First-principles data

Task: estimate the LAK result for Sc8In2AlGa (space group Imm2, No. 44) (remark: doubtful: it includes the strain energy of another functional's geometry).
Answer: E_mix (ref. Sc4InAl and Sc4InGa, both P-6m2) -1.680 meV/atom